{"formula": "intermetallic MoRu2IrAl2", "sg": "#107", "xc": "HSE12s", "calculated band gap [eV]": 0.00}
{"formula": "SrZrO2Te", "sg": "#99", "xc": "PBE0-1/3", "calculated band gap [eV]": 3.01}
{"formula": "Si2CN4", "sg": "#41", "xc": "HISS", "calculated band gap [eV]": 6.51}
{"formula": "Mg3Zn3S4Se2", "sg": "#156", "case": "cell parameters taken from Cd3Zn3S4Se2", "xc": "HSEsol", "calculated band gap [eV]": 2.49}
{"formula": "intermetallic YSc3In4", "sg": "#139", "xc": "HSE", "calculated band gap [eV]": 0.00}
{"formula": "intermetallic CaYIrRh3", "sg": "#160", "xc": "HSE", "calculated band gap [eV]": 0.00}
{"formula": "Mg3NbSbO8", "sg": "#160", "xc": "HSE", "calculated band gap [eV]": 3.82}
{"formula": "Bi4Se4IBr2Cl", "sg": "#8", "xc": "HSE06+D3(BJ)", "calculated band gap [eV]": 1.74}
{"formula": "TiSiC2", "sg": "P3m1", "xc": "DD-r2SCANH", "calculated band gap [eV]": 1.56}
{"formula": "pirquitasite (Ag2ZnSnS4)", "sg": "#82", "xc": "ωB97X", "calculated band gap [eV]": 6.34}
{"formula": "intermetallic HfZrMo4", "sg": "#216", "case": "cell parameters taken from HfZrCo4", "xc": "r²SCAN", "calculated band gap [eV]": 0.00}
{"formula": "MgCdZn2O4", "sg": "Pmm2", "xc": "B1WC", "calculated band gap [eV]": 2.00}
{"formula": "Sc4As3Se", "sg": "Cmmm", "xc": "HISS+SOC", "calculated band gap [eV]": 0.00}
{"formula": "t-HfO2", "case": "+1.5% (110) biaxial strain", "xc": "B1WC", "calculated band gap [eV]": 6.11, "expt.": "unstrained HfO2 (phase not stated): band gap 5.6 eV"}
{"formula": "Ga2Al3P3Bi2", "sg": "Imm2", "xc": "HSE", "calculated band gap [eV]": 0.86}
{"formula": "MgSn4Se5", "sg": "C2/m", "case": "on the lattice of MgPb4Se5", "xc": "HSE", "calculated band gap [eV]": 0.50}